Computed values

Q: What does r2SCAN+U give for the yttrium copper oxide YCu₂O₄ (C2/c, #15)?
A: The compression modulus is 173 GPa.

Task: estimate the r²SCAN result for inverse Heusler Fe2CoSi (F-43m).
Answer: compression modulus 218 GPa

Task: estimate the r²SCAN result for tetragonal spinel Cu₂GeO₄.
Answer: compression modulus 108 GPa

Q: What does r2SCAN+rVV10 give for the lithium tin chloride LiSnCl₃ (R3c, #161)?
A: The compression modulus is 16 GPa.

Task: estimate the r²SCAN result for the barium iron phosphide BaFe₂P₂ (I4/mmm, #139) (without spin polarization).
Answer: compression modulus 99 GPa

Q: What does r2SCAN+rVV10 give for Al₄CdSb₄S (I4̄, #82)?
A: The compression modulus is 56 GPa.

Q: What does r²SCAN give for the strontium cobalt ruthenium oxide SrCoRuO₅ (P2₁/c, #14)?
A: The compression modulus is 117 GPa.

Task: estimate the r²SCAN result for L10 PtNi.
Answer: compression modulus 234 GPa